Computed values

PBE run on Ag5Pb2O6 (space group P-31m), indium atom occupying a silver lattice site (3-fold site), 1-in-10 replacement (remark: doubtful: the average over energy may be far from the value at the Fermi level itself, and can even change the other way) finished: N(E) within ~0.4 eV of E_F = 0.156 states/eV per atom
HSE06 run on ordered Si0.25Ge0.75 (space group P-4m2) finished: theoretical electronic band gap = 0.91 eV
PET-OMAD-S+D3(BJ) (machine-learned potential) run on BiSbSTe2 (space group R3m) finished: bulk modulus = 49 GPa
MACE-MPA-0 (machine-learned potential) run on cubic tin telluride, copper atom occupying a tin lattice site, 1-in-16 replacement finished: substitution energy E_sub = 0.75 eV
LDA run on TiSi (titanium monosilicide) (space group Cmmm), (010) slab, film thickness 10.3 Å finished: theoretical electronic band gap = 0.00 eV; vs expt.: bulk TiSi (Pnma): band gap 0 eV (metallic, no gap)
PBEsol run on TiTaAl4 (space group Amm2) finished: N(E) within ~0.4 eV of E_F = 0.432 states/eV per atom
r2SCAN run on Ta3Ge2Si4 (space group C2), neutral silicon vacancy defect (next to 5 Si and 5 Ta), 27-atom simulation cell finished: N(E) within ~0.4 eV of E_F = 0.292 states/eV per atom
PBE0@PBE run on LiPS3 (space group C2/m), (110) surface, 5.6 Å film finished: ionisation energy = 7.53 eV
MACE-MPA-0 (machine-learned potential) run on 15R-silicon carbide, nitrogen atom occupying a carbon lattice site (site 2 of 5), 1-in-20 replacement finished: substitution energy E_sub = -1.04 eV
r2SCAN run on brizziite (sodium antimonate), (11-20) slab, film thickness 5.3 Å (remark: doubtful: the cells may differ in a second way, such as a distortion that only some of them made, so their differences needn't come from the stated change) finished: electron affinity (EA) = 4.17 eV
r2SCAN run on δ-molybdenum mononitride (space group P6_3mc), tin atom occupying a molybdenum lattice site (site 2 of 2), 1-in-16 replacement finished: substitution energy E_sub = 5.02 eV
PBEsol run on (111) Al3Zn surface (space group Pm-3m), film thickness 11.6 Å (remark: doubtful) finished: N(E) within ~0.2 eV of E_F = 0.445 states/eV per atom
PBEsol run on W2CSi (space group P-6m2) finished: Θ_D (elastic) = 516.2 K
PBE run on Cs2GeF6 (cesium hexafluorogermanate) (space group Fm-3m) finished: enthalpy of formation = -2.77 eV atom⁻¹
PBEsol run on CaCdMo2O8 (space group I-4) finished: a-axis lattice constant = 5.186 angstrom, cell parameter along the c axis = 11.20 angstrom
PBE run on BiSbS3, Si substituting for Bi in a sheet, 1 in 4 (remark: doubtful: the moment doesn't fit the electron count, so bands are partly filled on this k-mesh) finished: theoretical largest E_g near the Fermi energy = 0.910 eV, theoretical HOMO-LUMO gap = 0.000 eV
PBE+D3 run on orthorhombic MgSiN2 (space group Pna21), (100) surface, 13.2 Å film finished: electron affinity (EA) = 2.61 eV
PBE run on (11-20) PbSnSeTe surface (space group R3m), film thickness 6.6 Å finished: ionisation energy = 4.37 eV
PBE run on (100) tetragonal tungsten trioxide surface (space group P4/ncc), film thickness 10.7 Å finished: electron affinity (EA) = 7.18 eV; vs expt.: WO3 (P21/c): electron affinity 6.4 eV
r2SCAN run on Hg2SiO4 (space group Fddd), neutral oxygen vacancy defect, 28-atom supercell, referenced to the pure elements (remark: doubtful: it includes the strain energy of another functional's geometry) finished: formation energy E_f = 3.47 eV
PBEsol run on (001) rock-salt lead sulfide surface, film thickness 15.1 Å (remark: doubtful: it includes the strain energy of another functional's geometry) finished: surface energy per unit area = 0.26 J m⁻²
SCAN run on Zn2SnSiO6 (space group R3) (remark: doubtful: it includes the strain energy of another functional's geometry) finished: enthalpy of formation = -2.06 eV atom⁻¹
r2SCAN run on (001) orthorhombic perovskite SRO surface, film thickness 11.2 Å finished: magnetization M = 0.40 μB per atom
MS2 run on NbS (niobium monosulfide) (space group P-6m2), (11-20) slab, film thickness 6.5 Å finished: work function φ = 4.00 eV
HSE06@PBE run on SnGeSi4 (space group Imm2), (010) surface, 6.0 Å film, hydrogen-capped finished: theoretical electronic band gap = 1.59 eV
rev-vdW-DF2 run on PbC2O4 (lead oxalate) (space group P-1), ultrathin sheet, 1-layer finished: theoretical minimum vertical band gap = 3.008 eV
PBEsol run on Sn2MoWO10 (space group Pm) finished: bulk modulus = 21 GPa
MACE-MPA-0 (machine-learned potential) run on Ga4AlIn3P8 (space group Pm) finished: enthalpy of formation = -0.36 eV atom⁻¹
LDA run on ordered GaTe0.5Se0.5 (space group Cm), ultrathin sheet, 1-layer (remark: doubtful) finished: electron affinity (EA) = 4.30 eV
HSE06@PBE run on KYF4 (potassium yttrium tetrafluoride), (11-20)-cut slab, ca. 8 Å thick, in the ordered crystal's own setting, outermost K sites occupied by Rb finished: theoretical minimum vertical band gap = 8.426 eV
PBEsol run on MgCd2ZnSe4 (space group I-4) finished: enthalpy of formation = -0.75 eV atom⁻¹
PBEsol+D3 run on CaPbF4 (space group P21/m), (010) surface, 3.8 Å film finished: electron affinity (EA) = 1.78 eV